DFT results

| Formula | Symmetry | Functional | Remark | ΔE_mix vs. P42/mnm PbO2 and P42/mnm MoO2 [meV per atom] |
|---|---|---|---|---|
| MoPbO4 | I41md | GGA-PBEsol | doubtful: the cell and its end members may not have kept one structure | -243.5 |